According to PET-MAD-S 1.6 (machine-learned potential), 2H-GaSb (starting from the wurtzite structure) has a structural energy difference relative to the Pm$\bar{3}$m form of -500.7 meV/atom.

At the revPBE level, an atomically thin sheet of Sb2 Te3 shows a CBM effective mass of 0.10 mₑ.

At the PBE level, Pb2ZrSnO6 [P4mm] (remark: without LO-TO splitting) shows a highest phonon wavenumber at q = 0 (without LO–TO splitting) of 690 1/cm.

At the PBE level, AgSbO2 [Pmc21] shows a CBM effective mass of 0.34 mₑ.

At the RPBE level, Al2 Ni1 Ru1 [P4/mmm, No. 123] (-0.8% [001] uniaxial strain) shows a frequency of the lowest Γ-point optical mode (negative values denote imaginary frequencies) of 155.2 1/cm.

According to PBEsol, Al1 B1 N1 P1 [P3m1, No. 156] has an electronic DOS in a window of about ±0.2 eV centered on the Fermi energy of 0.264 states/eV per atom.

According to rev-vdW-DF2, Nb1 O5 Ta1 [Pm, No. 6] (+2% strain along [100], no Poisson relaxation) (remark: doubtful) has a CBM effective mass of 0.70 mₑ.

At the MACE-MPA-0 (machine-learned potential) level, As4 Cd2 Sb1 Ta1 [Pmm2, No. 25] shows a volume of 29 A^3/atom.

At the CHGNet 0.3.0 (machine-learned potential) level, VWO5 [I4mm] shows a volume of 17 A^3/atom.

At the HSEsol level, Ge1 Sb3 Sc1 Te7 [P3m1, No. 156] shows a theoretical lowest direct band-gap energy E$_{dir}$ of 0.638 eV.

According to PBE, Ag5 In3 Sb4 [Pmm2, No. 25] has an electronic DOS in a window of about ±0.4 eV centered on the Fermi energy of 0.378 states/eV per atom.

At the LDA level, CsSbP2O8 [P-3] (-0.8% uniaxial strain along [0001]) shows a theoretical band gap of 3.1 eV.

According to MACE-MPA-0 (machine-learned potential), Cu5 Ni1 [R$\bar{3}$m, No. 166] has an E$_{f}$ of 0.4 eV per atom.

At the PBEsol level, an atomically thin sheet of Ta1 Te2 (remark: without LO-TO splitting) shows a highest phonon wavenumber at q = 0 (without LO–TO splitting) of 228 1/cm.

At the PET-MAD-S 1.6 (machine-learned potential) level, Cl1 Cs2 P1 Rb2 [R$\bar{3}$m, No. 166] shows an E$_{f}$ of -0.9 eV per atom.

At the HSE06@PBE level, wurtzite MgO [P63mc] shows a theoretical lowest direct band-gap energy E$_{dir}$ of 4.990 eV. In the lab, MgO (rock-salt, Fm-3m) shows a band gap of 7.8 eV (approximate).